a mean-field microkinetic model on r2SCAN+rVV10//rev-vdW-DF2 (worse than guessing on published processes) predicts that thermal ALD of NiAl on Al/Ni-terminated NiAl(110) from Ni(CH2CHCH2)Cp, then AlCl3, then H2 (doses: 10 Pa for 2 s then 100 Pa for 10 s then 100 Pa for 10 s, with 5 s purges) (remark: this model missed its lab check; the window may not be saturated; the model has no sink for the precursor's carbon, so any that stays limits growth; the window has gaps) has a lowest temperature of the ALD window (scanned from 50 to 400 °C) of 275 °C.
a mean-field microkinetic model on r2SCAN+rVV10//rev-vdW-DF2 (worse than guessing on published processes) gives thermal ALD of Rh on Rh(100) from Rh(cod)Cp, then H2 (doses: 10 Pa for 2 s then 100 Pa for 10 s, with 5 s purges, cod: 1,5-cyclooctadiene) (remark: this model missed its lab check; the model has no sink for the precursor's carbon, so any that stays limits growth) a lowest temperature of the ALD window (scanned from 50 to 400 °C) of 300 °C.
a mean-field microkinetic model on r2SCAN+rVV10//rev-vdW-DF2 (worse than guessing on published processes) gives Ir growth on Ir(100) by thermal ALD with sequential exposures to Ir(hexafluoroacetylacetonate)(CO)2 and NH3 (doses: 10 Pa for 2 s then 100 Pa for 10 s, with 5 s purges, hfac: hexafluoroacetylacetonate) (remark: this model missed its lab check; the model has no sink for the precursor's carbon, so any that stays limits growth) a lowest temperature of the ALD window (scanned from 50 to 400 °C) of 375 °C.